First-principles data

Ag4Cl7Fr (No. 71) was studied in r2SCAN+rVV10, where its DOS at the Fermi level (SOC included) equals 0.56 per eV per atom.
Sc3MgO (Cm) was studied in r²SCAN, where its Sc–O nearest-neighbor distance equals 1.99 Å, its Mg–O nearest-neighbor distance equals 2.52 Å and its dNN(Mg–Mg) equals 3.21 Å.
Within r2SCAN+rVV10, BaBi2Cu2 (No. 129) is found to have an unscreened Drude plasma frequency ħω_p of 4.37 eV, a lowest principal unscreened plasma frequency of 2.25 eV, an energy of the lowest plasmon mode of 11.45 eV, an αs (opaque sample) of 48 %, a T_vis of a 10 nm film of 26 % and a hyperbolic spectral bandwidth Δ(ħω) of 0.06 eV.
Within r²SCAN, AsMgO6Rh (No. 163) is found to have an E_above_hull of 101 meV/atom, a cohesive energy of 4.48 eV atom⁻¹ and a density ρ of 5.29 g cm⁻³.